Simulation summary

V$_2$MoO$_8$ (Cmm2) (-2.25% axial strain along [010] at fixed cross-section) was studied in evGW0@r²SCAN, where its computed E$_{gap}$ equals 2.6 eV.